Within RPBE-D3//r2SCAN+rVV10, SiH(NMe2)3 adsorbed on β-Si3N4(0001) with 6.0 NH2 and 6.0 NH per nm² (coverage 0.67 per nm², intact) (remark: not checked against measurements) is found to have an adsorption energy (negative if bound) of -0.71 eV.

Zn(acac)2 adsorbed on α-cristobalite SiO2(101) with 4.9 single silanols per nm² (coverage 0.61 per nm², intact) was studied in rev-vdW-DF2//r2SCAN+rVV10 (remark: the same calculation in r2SCAN+rVV10 missed its lab check), where its adsorption energy (negative if bound) equals -1.21 eV.

Within RPBE//rev-vdW-DF2, CH₃CH₂CH₃_ads on iridium (111) (remark: the same calculation in rev-vdW-DF2 missed its lab check) is found to have an adsorption energy E_ads (negative = bound) of 0.26 eV and a reaction energy of formation from gaseous CH₄ and gaseous H₂ of 1.86 eV.

phenol adsorbed on fluorinated α-Al2O3(0001), with 15.3 bridging F per nm² (coverage 0.73 per nm², intact) was studied in r2SCAN+rVV10 (remark: not checked against measurements), where its adsorption energy (negative if bound) equals -0.47 eV.

SiH₃N(CH₃)₂ on tetragonal MoSi₂(112) with Si termination was studied in r2SCAN+rVV10//rev-vdW-DF2 (remark: the same calculation in rev-vdW-DF2 missed its lab check), where its adsorption energy E_ads (negative = bound) equals -1.38 eV and its E_f (vs. CH₄(g), NH₃(g), SiH₄(g), H₂(g)) equals 0.48 eV.

Hf(NMe2)4 adsorbed on Si0.5Ge0.5(100)-(2×1), with one Cl on each dimer atom (coverage 0.82 per nm², intact) was studied in ωB97M-V//r2SCAN+rVV10 (remark: not checked against measurements; one random arrangement of the alloy; at best metastable, as a reacted form is lower in r2SCAN+rVV10), where its adsorption energy (negative if bound) equals -0.95 eV.

Within RPA+rSE@PBEsol//r2SCAN+rVV10, Mo(CO)₆ on the 2×1 reconstructed Si(100) surface terminated by one Cl per dimer atom (coverage 0.85 per nm², intact) (remark: not checked against measurements) is found to have an adsorption energy (negative if bound) of -0.31 eV.

Within HSE06-D3//r2SCAN+rVV10, ZnEt2 adsorbed on hydroxylated β-Ga2O3(010), with 5.8 terminal OH and 5.8 bridging OH per nm² (coverage 0.73 per nm², intact) (remark: not checked against measurements) is found to have an adsorption energy (negative if bound) of -0.92 eV.

Within r2SCAN+rVV10, HNEt2 adsorbed on bare CoSi2(111), ending in a Si-Co-Si trilayer (coverage 0.91 per nm², intact) (remark: not checked against measurements) is found to have an adsorption energy (negative if bound) of -1.56 eV.

W(CO)6 adsorbed on a free monolayer of MoS2 (coverage 0.72 per nm², intact) was studied in rev-vdW-DF2//r2SCAN+rVV10 (remark: not checked against measurements), where its adsorption energy (negative if bound) equals -0.33 eV.

HCl on the bare (112̄0) face of 4H-SiC (coverage 0.93 per nm², intact) was studied in ωB97M-V//r2SCAN+rVV10 (remark: the same calculation in r2SCAN+rVV10 missed its lab check; at best metastable, as a reacted form is lower in r2SCAN+rVV10), where its adsorption energy (negative if bound) equals -0.53 eV.

Within optB88-vdW//rev-vdW-DF2, CH3CHNCH3 adsorbed on Cu(111) (remark: the same calculation in rev-vdW-DF2 missed its lab check) is found to have an adsorption energy E_ads (negative = bound) of -0.79 eV and a formation energy w.r.t. CH₄(g) + NH₃(g) + H₂(g) of 2.62 eV.

Within RPBE//rev-vdW-DF2, AlH₂(CH₃) on Al/Ni-terminated NiAl(110) (remark: the same calculation in rev-vdW-DF2 missed its lab check) is found to have an adsorption energy E_ads (negative = bound) of -1.59 eV and an E_f [reference phases: Al(s), CH₄(g), H₂(g)] of -0.04 eV.

SiCl3N(C(CH3)(NCH3))(CH3) adsorbed on Co/Si-terminated CoSi(100) was studied in RPBE//rev-vdW-DF2 (remark: the same calculation in rev-vdW-DF2 missed its lab check; a lower, chelated state may have been missed), where its adsorption energy E_ads (negative = bound) equals 0.61 eV and its E_form relative to CH₄, NH₃, SiH₄, HCl and H₂ gases equals 3.55 eV.

Within rev-vdW-DF2, COS on Ru(0001) with one hcp-hollow O per four surface Ru atoms in a (2×2) arrangement (coverage 0.99 per nm², intact) (remark: not checked against measurements; partly dissociated, with a bond stretched by over 18%; at best metastable, as a reacted form is lower in r2SCAN+rVV10) is found to have an adsorption energy (negative if bound) of -1.68 eV.

clean GaAs(110) with adsorbed HBr (coverage 0.74 per nm², intact) was studied in ωB97M-V//r2SCAN+rVV10 (remark: the same calculation in r2SCAN+rVV10 missed its lab check; at best metastable, as a reacted form is lower in r2SCAN+rVV10), where its adsorption energy (negative if bound) equals -0.41 eV.